Computed values

1. migration of Ag along a Σ3 [1-10](111) symmetric tilt grain boundary in fcc-Cu: RPBE (remark: the same calculation in r2SCAN missed its lab check) migration barrier of the pair of substitutional Ag and a vacancy on Cu sites (along [1-10]) 0.66 eV, migration barrier of the pair of substitutional Ag and a vacancy on Cu sites (along [11-2]) 0.66 eV